β-Si3N4 (P63/m), interstitial Ir, net spin 1 μB at charge -2 and 0 μB at charge -3, in a metastable form at charge -3 by DFT (r2SCAN) (remark: one charge is never the lowest (negative U); such energies were too low in their lab check) -> vertical photoluminescence energy for electron capture at charge -2 0.61 eV, vertical optical transition energy for electron ionization at q = -3 1.93 eV, vertical emission energy for recombination of a valence band hole with the defect in charge state -3 3.06 eV, vertical photoionisation energy for hole release from charge state -2 4.38 eV
baddeleyite-type HfO$_2$, As-for-O substitution, on the O site with 4 Hf neighbours at a mean 2.20 Å, net spin 0 μB at charge +5 and 1 μB at charge +4, in a metastable form at charge +5 by DD-r²SCAN (remark: it has rearranged away from the named sites; one charge is never the lowest (negative U); an unsure charge correction; the host also self-traps holes; such values missed their lab check) -> vertical emission energy for recombination of a valence band hole with the defect in charge state +4 0.23 eV, vertical photoionisation energy for hole release from charge state +5 4.85 eV
cubic C (Fd-3m), substitutional Be impurity, net spin 2 μB at charge 0 and 1 μB at charge -1 by DFT (r2SCAN) (remark: the spin is unsure; such energies were too low in their lab check) -> vertical photoluminescence energy for electron capture at charge 0 3.47 eV, vertical optical transition energy for electron ionization at q = -1 3.78 eV, vertical emission energy for recombination of a valence band hole with the defect in charge state -1 0.58 eV, vertical photoionisation energy for hole release from charge state 0 0.89 eV
monoclinic ZrO2 (P21/c), Rh on Zr's site, net spin 0 μB at charge -1 and 1 μB at charge -2 by DD-r²SCAN (remark: one charge is never the lowest (negative U); such values missed their lab check) -> vertical photoluminescence energy for electron capture at charge -1 0.44 eV, vertical optical transition energy for electron ionization at q = -2 3.11 eV
zircon-type HfO$_4$Si, Hf vacancy, net spin 0 μB at charge -2 and 1 μB at charge -3 by hybrid DFT (HSE06) (remark: a lower electronic state was found; one charge is never the lowest (negative U); such energies were too low in their lab check) -> vertical photoluminescence energy for electron capture at charge -2 0.17 eV, vertical photoionisation energy for hole release from charge state -2 7.08 eV
diamond cubic Si (Fd-3m), S on Si's site next to interstitial Ni, net spin 0 μB at charge 0 and 1 μB at charge -1, in a metastable form at charge 0 by DD-r²SCAN (remark: it has rearranged away from the named sites; such values missed their lab check) -> vertical photoluminescence energy for electron capture at charge 0 0.34 eV, vertical optical transition energy for electron ionization at q = -1 0.54 eV, vertical emission energy for recombination of a valence band hole with the defect in charge state -1 0.61 eV, vertical photoionisation energy for hole release from charge state 0 0.81 eV
monoclinic GaInO$_4$Zn (P2/m), S-for-O substitution, with its cations ordered, on the O site with 2 Ga + 2 Zn neighbours at a mean 1.99 Å, net spin 1 μB at charge +3 and 0 μB at charge +2, in a metastable form at charge +3 by hybrid DFT (HSE06) (remark: one charge is never the lowest (negative U); an unsure charge correction; such energies were too low in their lab check) -> vertical photoluminescence energy for electron capture at charge +3 1.80 eV, vertical photoionisation energy for hole release from charge state +3 1.22 eV
α-Al$_2$O$_3$, C at an interstitial site, net spin 0 μB at charge +4 and 1 μB at charge +3, in a metastable form at charge +4 by HISS (remark: the same atoms are lower as another defect; an unsure charge correction; such values missed their lab check) -> vertical photoluminescence energy for electron capture at charge +4 4.52 eV, vertical optical transition energy for electron ionization at q = +3 9.24 eV, vertical emission energy for recombination of a valence band hole with the defect in charge state +3 0.21 eV, vertical photoionisation energy for hole release from charge state +4 4.92 eV